Calculated properties

formula; case; functional; silicon–chlorine separation along the bond to the leaving group [angstrom]; imaginary-mode frequency νi (magnitude) [cm^-1]; Si···O distance for the bond being formed [angstrom]; attack angle relative to the bond to the leaving group [°]
transition state in the aqueous cleavage of the Si-Cl bond of Si(SiH3)3-Cl (a cluster model of silicon after a halogen's etch) by water; "6 further explicit waters, in pure water, direct path with no adduct; at this point: Si-O forms, Si-Cl breaks and H transfer"; B3LYP-D4/C-PCM; 2.555; 223; 1.922; 179